Simulation summary

alpha-Sn in Fd-3m, +3% biaxial strain in the (001) plane / r2SCAN meta-GGA / density of states within about 0.2 eV of the Fermi energy: 0.053 states/eV per atom / ΔE vs. the undeformed cell: 12.74 meV/atom / average in-plane stress (tensile positive): 1.822 GPa
trigonal strontium magnesium copper silicide (SrMgCu₂Si₂) in #164 / BLYP+SOC / density of states within about 0.2 eV of the Fermi energy: 0.420 states/eV per atom